Simulation summary

Formula; Symmetry; Theory; E_form [eV/atom]
BeZnSe2; Pmc21; DFT (r2SCAN); -0.9
Au5Cu3; P4/mmm; r2SCAN+SOC; -0.1